First-principles data

1. La₂MgO₂Se₂ (space group P4̄m2): DFT-r2SCAN static k value 16.0
2. Ag₈Cd₃AuGe₄Te₁₂Se₄(101) surface (space group Cm): r2SCAN+rVV10 surface formation energy 0.46 J/m2
3. hexagonal InGaO₃, neutral Ga monovacancy (V_Ga): DFT-r2SCAN M_tot(with vacancy) − M_tot(pristine) 1 Bohr magnetons
4. MgHg₃Te₄ (magnesium mercury telluride) (space group P4̄3m), O in an interstitial position (Oᵢ): r2SCAN+rVV10 Eb of one added O atom 1.07 eV, relaxation volume of one O interstitial -3.1 Å³, change in total cell magnetisation on addition of one oxygen atom 0.00 Bohr magnetons